{"formula": "Li₂PbGeSe₄ (100)", "sg": "I4̄2m, tetragonal", "case": "slab thickness = 10.3 Å", "xc": "WC", "electron affinity [eV]": 4.08}